Simulation summary

titanium tin oxide TiSn9O20 (space group No. 12), F-on-O substitution, site 4i at 0.06 0 0.25 | r²SCAN with HSE06 band edges (remark: further charges may be stable) | number of unpaired electrons in the +1 charge state: 0.00 | number of unpaired electrons in the 0 charge state: 1
Cs1 Se3 Te1 (space group No. 14), N-on-Se substitution, site 4e at 0.12 0.6 0.47 | r²SCAN+rVV10 with HSE06 band edges (remark: further charges may be stable) | number of unpaired electrons in the 0 charge state: 1 | number of unpaired electrons in the -1 charge state: 0.00
double perovskite Ca2MgWO6, Al-on-Mg substitution | r²SCAN with HSE06 band edges (remark: further charges may be stable) | number of unpaired electrons in the +1 charge state: 0.00 | number of unpaired electrons in the 0 charge state: 1
bronze-phase TiO2, Ga-on-Ti substitution, site 4i at 0.19 0 0.78 | r²SCAN with HSE06 band edges (remark: further charges may be stable) | number of unpaired electrons in the 0 charge state: 1 | number of unpaired electrons in the -1 charge state: 0.00
As1 Ba1 F1 Mg1 (space group No. 129), As-site vacancy | r²SCAN with HSE06 band edges (remark: further charges may be stable) | number of unpaired electrons in the +2 charge state: 1 | number of unpaired electrons in the +1 charge state: 0.00 | number of unpaired electrons in the 0 charge state: 1
zinc beryllium telluride ZnBe3Te4 (space group No. 215), antisite Te on the Zn sublattice | r²SCAN with HSE06 band edges | number of unpaired electrons in the +2 charge state: 0.00 | number of unpaired electrons in the +1 charge state: 1 | number of unpaired electrons in the 0 charge state: 0.00 | number of unpaired electrons in the -1 charge state: 1 | number of unpaired electrons in the -2 charge state: 0.00
pseudocubic Si3P4 (space group P-43m), P vacancy | r²SCAN with HSE06 band edges | number of unpaired electrons in the +1 charge state: 0.00 | number of unpaired electrons in the 0 charge state: 1 | number of unpaired electrons in the -1 charge state: 0.00
barium titanium oxide BaTi5O11 (space group No. 14), N-on-O substitution, site 4e at 0.48 0.24 0.24 | r²SCAN with HSE06 band edges (remark: further charges may be stable) | number of unpaired electrons in the +3 charge state: 0.00 | number of unpaired electrons in the +2 charge state: 1 | number of unpaired electrons in the +1 charge state: 0.00 | number of unpaired electrons in the -1 charge state: 0.00
NiAs-type BaO, O-site vacancy | r²SCAN with HSE06 band edges (remark: further charges may be stable) | number of unpaired electrons in the +2 charge state: 0.00 | number of unpaired electrons in the +1 charge state: 1 | number of unpaired electrons in the 0 charge state: 0.00
magnesium cadmium zinc selenide MgCdZn2Se4 (space group No. 121), Li-on-Cd substitution | r²SCAN+rVV10 with HSE06 band edges (remark: further charges may be stable) | number of unpaired electrons in the 0 charge state: 1 | number of unpaired electrons in the -1 charge state: 0.00
ordered CdTe0.2S0.8 (space group No. 119), Eu-on-Cd substitution, site 2a at 0 0 0 | r²SCAN+rVV10 with HSE06 band edges | number of unpaired electrons in the +1 charge state: 6 | number of unpaired electrons in the 0 charge state: 7
8H-SiC (space group P63mc), Si vacancy, site 2b at 1/3 2/3 0.12 | r²SCAN with HSE06 band edges | number of unpaired electrons in the +2 charge state: 0.00 | number of unpaired electrons in the +1 charge state: 1 | number of unpaired electrons in the -1 charge state: 3 | number of unpaired electrons in the -2 charge state: 2
Ag2 Ge1 S2 Te1 (space group No. 44), Te-site vacancy | r²SCAN+rVV10 with HSE06 band edges (remark: further charges may be stable) | number of unpaired electrons in the 0 charge state: 0.00 | number of unpaired electrons in the -1 charge state: 1 | number of unpaired electrons in the -2 charge state: 0.00
strontium tungsten oxide SrWO4 (space group No. 125), La-on-Sr substitution | r²SCAN with HSE06 band edges (remark: further charges may be stable) | number of unpaired electrons in the +1 charge state: 0.00 | number of unpaired electrons in the 0 charge state: 1
zinc indium gallium oxide ZnInGaO4 (space group No. 160), interstitial N | r²SCAN with HSE06 band edges (remark: further charges may be stable) | number of unpaired electrons in the +3 charge state: 0.00 | number of unpaired electrons in the +1 charge state: 2 | number of unpaired electrons in the 0 charge state: 1
titanium tin oxide Ti3Sn7O20 (space group No. 65), Cl-on-O substitution, site 8o at 0.2 0 0.3 | r²SCAN with HSE06 band edges (remark: further charges may be stable) | number of unpaired electrons in the +1 charge state: 0.00 | number of unpaired electrons in the 0 charge state: 1